Computed values

At the PBE0-D3(BJ)/SMD//B3LYP-D4 level, the aqueous cleavage of the Hf-N bond of Hf(NH2)3-NHHf(NH2)3 (a cluster model of a nitrogen-rich nitride of Hf) by H2O2 (keeping its O-O bond) (3 further explicit waters, etchant at 1 mol/L, a path on which the metal first binds the new group) (remark: this method missed its lab check; the change with temperature is unreliable; rough, as its top isn't a saddle; the metal has fewer neighbors than in many solids, so may react far more easily than its film; the metal may hold too few waters; ωB97M-V's barriers on metals are below measured ones; forms with a further bridge, which can be much lower, were left out) shows a log10 of the Eyring rate per bond in s⁻¹ (80 °C, 1 mol/L of etchant) of 6.0.
At the harmonic transition-state theory on r2SCAN+rVV10//rev-vdW-DF2 level, the reaction CHCNC* → CHC* + CN* on Ru(10-15) (remark: the same calculation in rev-vdW-DF2 missed its lab check on barriers) shows a log10 of the forward rate constant in s⁻¹ (200 °C) of 7.7, a log10 of the forward rate constant in s⁻¹ (300 °C) of 8.9, a log10 of the forward rate constant in s⁻¹ (400 °C) of 9.7 and a log10 of the backward rate constant in s⁻¹ (300 °C, per site at unit coverages) of -8.5.
At the rev-vdW-DF2//r2SCAN+rVV10 level, the reaction SiCl4 → SiCl3* + Cl* on bare Ge(100), with buckled dimers (p(2×2)) (1.28 nm² cell) (remark: not checked against measurements) shows a reaction energy (from the separated reactants to the adsorbed products) of -1.43 eV.
At the PBEsol on rescaled r2SCAN geometries level, a free-standing (111) slab, 0.62 nm thick, of NiSi2 (Fm-3m) (conduction along [1-21] at 300 K, slab of 6 atomic layers cleaved to leave Si 0.78 Å above the underlying Ni plane on each face, ordered array of 8 Cl adatoms per nm² on the upper face) (remark: not checked against measurements; for the clean film: a slightly lower magnetic state may exist) shows a ratio to the clean film's ballistic conductance (along the same crystal direction) of 1.05.
According to ωB97X-D3(BJ), gaseous CoCp(CNMe) (name: (cyclopentadienyl)(methyl isocyanide)cobalt) has a zero-point energy of 3.587 eV.
According to PBEsol ΔSCF on r2SCAN+rVV10 geometries, an N atom (in C4H12N2Sn, which has no bond to the surface; bonded to 2 C and Sn; one of 2 alike) of reacted Sn(NMe2)4 (split into C4H12N2Sn (with no bond to the surface), C2H6N (on Si) and C3H9N (with CH3 from the slab, with no bond to the surface)) on (101)-oriented α-cristobalite SiO2 with surface concentrations of 2.4 × 10¹⁴ OSi(CH3)3/cm² and 2.4 × 10¹⁴ OH/cm² (areal coverage of 0.61 per square nanometer) (remark: not checked against measurements; one of several forms of this termination; other products may be lower) has a core-level N 1s binding-energy shift (relative to N bonded to 2 C and Sn in gaseous Sn(NMe2)4) of -1.53 eV.
According to r2SCAN meta-GGA, an O atom (bonded to 1 In, 1 Ga and 1 Zn; 3.30 Å from the defect) at an O vacancy holding one H (charge -1; as H on metal; the missing O was bonded to 2 In and 1 Zn; nearest metals Zn at 1.7 Å, In at 1.7 Å, In at 2.3 Å, Zn at 3.2 Å and In at 3.3 Å) in amorphous InGaZnO4 of low density (5.53 g/cm³) (remark: such values missed their lab check; a learned potential made the glass; metals trap two of the electrons, and in HSE06 such forms are almost never as stable as charge +1) has a quadrupole coupling C_Q of ¹⁷O of 4.07 MHz and a field-gradient asymmetry η of 0.75.
At the HSE06 hybrid DFT level, an O vacancy in amorphous In-Ga-Zn oxide (In:Ga:Zn = 1:1:2) (mean over 4 sites with 2 Ga + 1 Zn around the O site) (remark: a learned potential made the glass; not checked against measurements; the RPA puts such levels lower in energy; some of its traps are shallow in r2SCAN, and may ionise in a larger cell) shows a transition level below conduction band (+2/0) of -0.09 eV and a transition level below conduction band (+2/0, with both charges kept at one site) of -0.05 eV.
At the transition-state theory on rev-vdW-DF2 with r2SCAN+rVV10's prefactor level, one Al adatom on Si(111):Cl (one Cl on each surface Si) (remark: the same calculation in r2SCAN+rVV10 missed its lab check on barriers) shows a rate per path of hopping in the easiest direction (25 °C) of 1.5e+10 s⁻¹ and a rate per path of hopping in the easiest direction (100 °C) of 4.3e+10 s⁻¹.
According to binary-encounter-Bethe (BEB) theory on Hartree-Fock orbitals with an ωB97M-V threshold, gaseous TaCl3(OiPr) (name: trichloro(isopropoxo)tantalum) (remark: not checked against measurements; Hartree-Fock's electronic state may differ from DFT's) has an electron-impact ionization rate coefficient (Maxwellian electrons, kT = 2 eV) of 5.1e-16 m³/s, an electron-impact ionization rate coefficient (Maxwellian electrons, kT = 3 eV) of 3.7e-15 m³/s, an electron-impact ionization rate coefficient (Maxwellian electrons, kT = 5 eV) of 2.5e-14 m³/s and an electron-impact ionization rate coefficient (Maxwellian electrons, kT = 10 eV) of 1.4e-13 m³/s.
According to harmonic transition-state theory on RPBE//rev-vdW-DF2, the reaction AlH(CH3)F* → Al(CH3)F* + H* on Al-terminated Al3Ta(110) has a log10 of the forward rate constant in s⁻¹ (200 °C) of 7.5, a log10 of the forward rate constant in s⁻¹ (300 °C) of 8.6, a log10 of the forward rate constant in s⁻¹ (400 °C) of 9.5 and a log10 of the reaction probability per collision from the gas (300 °C) of 0.0.
According to HSE06 on r2SCAN geometries, an O atom (bonded to 3 In and 1 Ga; 3.36 Å from the defect) at interstitial H (charge +1; as a hydroxyl; nearest metals Zn at 2.4 Å, Zn at 2.4 Å, In at 2.5 Å, Zn at 2.8 Å and In at 2.9 Å) in amorphous In-Ga-Zn oxide (In:Ga:Zn = 5:1:6) (remark: such values missed their lab check; a learned potential made the glass) has a quadrupole coupling C_Q of ¹⁷O of 2.23 MHz.
According to PBEsol ΔSCF on r2SCAN geometries, Si on Ga's site next to a vacancy of Ga in β-Ga2O3 (C2/m) (charge -2, on the Ga site with 4 O at 1.84 to 1.87 Å, atom: Si with 6 O at 1.75 to 1.85 Å, part of the defect) (remark: such values missed their lab check; the frozen core may make Si's shifts 10 to 20% too large) has a core-level Si 2p binding-energy shift (relative to Si on Ga's site at charge +1) of -1.21 eV.
At the HSE06 on r2SCAN+rVV10 geometries level, anatase TiO2 with 1 La for Ti and 1 Sb for Ti in 8 formula units (lowest arrangement found, stress-free, space group P1) (remark: not checked against measurements) shows a calculated band gap of 3.65 eV.
At the HSE06 hybrid DFT level, the point defect Zr_Be in bromellite (BeO) (using elemental reference phases for the atomic chemical potentials) (remark: a hybrid suits this metal reservoir poorly; not checked against measurements) shows a formation energy with Fermi level in mid gap of 5.33 eV, a most stable charge with Fermi level in mid gap of 2 e, a formation energy with Fermi level at valence band top (charge +2) of -4.24 eV, a formation energy with Fermi level at valence band top (charge +1) of 0.76 eV, a formation energy with Fermi level at valence band top (charge 0) of 7.08 eV and a formation energy with Fermi level at valence band top (charge -1) of 15.21 eV.
At the r2SCAN meta-GGA level, the Σ75 (7-51)[11-2] symmetric tilt grain boundary in CsCl-type RuAl (remark: not checked against measurements) shows a grain boundary energy of 1.726 J/m² and an excess volume per area of 0.32 Å.
At the r2SCAN+rVV10 level, polar orthorhombic (Pca21) Hf0.5Zr0.5O2 with Y on 6.25% of the cation sites, Sc on 6.25% of the cation sites and compensating vacancies on 3.12% of the O sites (stress-free, one quasi-random Hf14Zr14Y2Sc2O62 cell, single domain, axis 1 the long one and 3 along the polarization as counted from fluorite) (remark: not checked against measurements; the polar phase is strongly distorted; functionals disagree widely) shows a piezoelectric constant e33 of 0.95 C/m².
At the transition-state theory on rev-vdW-DF2//r2SCAN+rVV10 level, the reaction O-H* + Hf(NMe2)4 → O-Hf(NMe2)3* + HNMe2 (Hf(NMe2)4 = tetrakis(dimethylamido)hafnium) at a full inhibitor layer of acetic acid (bound by AcOH + OH* → C2H3O2* + H2O; 3.8 per nm²), less one molecule per cell, on non-crystalline RuO2 skin on Ru(0001) carrying 3.8 OH groups per nm² (native oxide of ruthenium, modelled) (supercell area 1.57 nm², p_gas = 10 Pa) (remark: not checked against measurements; from a constrained structure, not a true saddle; its electronic state is in doubt; one patch of a glass that a learned potential made; other bonds change too; the reference layer relaxed to a lower form; with estimated vibrations) shows a log10 of the net rate per site in s⁻¹, ignoring competing reactions (150 °C) of 4.1, a log10 of the net rate per site in s⁻¹, ignoring competing reactions (250 °C) of 4.1 and a log10 of the net rate per site in s⁻¹, ignoring competing reactions (350 °C) of 4.0.
At the transition-state theory on ωB97M-V//PBE0-D3(BJ) with Lindemann falloff level, the gas-phase reaction vtms → Si(CH2)(CH3)(CHCH2) + CH4 (vtms: vinyltrimethylsilane, SiC5H12) (remark: this method missed its lab check on main-group rates) shows a log10 of the rate constant in s⁻¹ (300 °C, in 100 Pa of N2) of -20.1.
According to optB88-vdW//rev-vdW-DF2, a layer of NH3 adsorbed on the molybdenum/silicon-terminated (110) face of tetragonal-phase MoSi2 (1.25 nm² surface supercell) (remark: not checked against measurements; a forced packing, past saturation; the program warned about an electronic state) has a mean adsorption energy per adsorbate (negative if bound) (6.4 per nm²) of -0.73 eV and a mean adsorption energy per adsorbate (negative if bound) (7.2 per nm²) of -0.61 eV.
At the DD-PBE0 on HSE06 geometries level, Zn on Si's site in Si2N2O (Cmc21) (charge -1, spin 1/2, about C1 symmetry, nucleus: O with 2 Si at 1.62 to 1.63 Å, 2.71 Å from the atom with the most spin) shows an isotropic ¹⁷O hyperfine coupling a of -5.05 MHz, an axial ¹⁷O hyperfine coupling b (A∥ = a + 2b) of -4.20 MHz, a quadrupole coupling eQVzz/h of ¹⁷O of -5.45 MHz and a net spin on the atom (in its Voronoi cell) of 0.021 electrons.
At the ωB97M-V without VV10//ωB97X-D3(BJ) level, gaseous AlEt (name: ethylaluminium) (remark: not checked against measurements) shows a mean static electronic polarizability of 10.8 Å³.
At the B2GP-PLYP-D3(BJ)//ωB97X-D3(BJ) level, gaseous PtBr2(CO) (name: dibromo(carbonyl)platinum) (remark: not checked against measurements) shows a vertical ionization energy of 9.34 eV, an adiabatic ionization energy of 9.30 eV, a vertical electron affinity of 2.57 eV, an adiabatic electron affinity of 3.21 eV and an anion vertical detachment energy of 3.59 eV.
At the optB86b-vdW on r2SCAN geometries level, the point defect Cu_N in Mo2N (I41/amd) (remark: not checked against measurements; the host's order may not be its lowest; the perfect host can distort, which makes this less sure) shows a solution energy (against bulk Cu and N2) of 4.62 eV.